r²SCAN run on SrLa3Pt8 (space group R3m) finished: net magnetization = 0.00 μB per atom
r²SCAN+rVV10 run on Sr2CuSi (space group R3m) finished: net magnetization = 0.00 μB per atom
r²SCAN run on Zn2GaAsN4 (space group Pmn21) finished: net magnetization = 0.00 μB per atom
HSE run on U2La3O10 (space group C2/m, no. 12) (remark: the magnetic order is undecided) finished: net magnetization = 0.07 μB per atom
r²SCAN run on ordered Mg1.5Hg0.5Rh (space group P4/mmm, no. 123) finished: net magnetization = 0.00 μB per atom
r²SCAN run on SnZrTe4 (space group Cmc2_1, no. 36) finished: net magnetization = 0.00 μB per atom
r²SCAN run on Fe8MnCu16Si7Se32 (space group C2, no. 5) (remark: the magnetic order is undecided) finished: net magnetization = 0.00 μB per atom
r²SCAN run on MnFe3Al4 (space group P4/mmm) finished: net magnetization = 0.07 μB per atom
r²SCAN+rVV10 run on Sc3Cu4Ge4 (space group Immm) finished: net magnetization = 0.00 μB per atom
r²SCAN+rVV10 run on CaAgZn (space group C2/m) finished: net magnetization = 0.00 μB per atom
r²SCAN run on Zr4CuTe8 (space group F-43m, no. 216) finished: net magnetization = 0.00 μB per atom
r²SCAN run on KScHBP2O9 (space group P-1) finished: net magnetization = 0.00 μB per atom
r²SCAN+rVV10 run on TmAl3(BO3)4 (space group R32) (remark: 4f moments left out) finished: net magnetization = 0.00 μB per atom
r²SCAN+rVV10 run on Hf3Sn (space group I4/mmm) finished: net magnetization = 0.00 μB per atom
r²SCAN+rVV10 run on Ag2MgSnS4 (space group I-4) finished: net magnetization = 0.00 μB per atom
r²SCAN run on Fe3C-type Pd3Si finished: net magnetization = 0.00 μB per atom
r²SCAN+rVV10 run on TiHf4N4 (space group I4/m, no. 87) (remark: the magnetic order is undecided) finished: net magnetization = 0.03 μB per atom
r²SCANh run on alpha-strontium metasilicate finished: net magnetization = 0.00 μB per atom
r²SCAN+D4 run on FeOCl-type zirconium nitride iodide finished: net magnetization = 0.00 μB per atom
r²SCAN run on Zr2AgIn (space group P4/mmm) finished: net magnetization = 0.00 μB per atom
r²SCAN+rVV10 run on SrSCl (space group Immm, no. 71) finished: net magnetization = 0.00 μB per atom
r²SCAN run on GaCo3FeDy (space group Cccm, no. 66) (remark: 4f moments left out) finished: net magnetization = 1.17 μB per atom
r²SCAN+rVV10 run on Sn3SrS4 (space group Pm, no. 6) finished: net magnetization = 0.00 μB per atom
r²SCAN run on Bi2Pt3Se2 (space group I2_13, no. 199) finished: net magnetization = 0.00 μB per atom